- La2PdO2 (space group I4/mmm): r2SCAN shifted to the HSE06 gap computed blueshift of the absorption onset from the bandgap 0.17 eV, optical absorption edge at 10 μm⁻¹ (direct transitions only) 1.04 eV, theoretical maximum power conversion efficiency of a 0.5 μm thick solar cell from direct absorption 5.1 %
- Gd4IrIn (space group F-43m): DFT (r2SCAN) volume dependence of the magnetic moment, ∂ln m/∂ln V 0.07, bulk modulus of elasticity 64.9 GPa
- LaCuGe (space group P-6m2): DFT (r2SCAN) CIELAB lightness 71, CIE 1976 a* coordinate 0.00, b* 1, C* (CIELAB color) 1
- Sc6C2S (space group P-31m): DFT (r2SCAN) unscreened intraband plasma energy 2.07 eV, minimum Drude plasma frequency over polarization directions 1.96 eV, lowest plasmon energy ħω_pl 12.45 eV, solar absorptance of an opaque sample 58 %, luminous transmittance T_lum for a 10 nm thin film 52 %, spectral extent of optical hyperbolicity 0.00 eV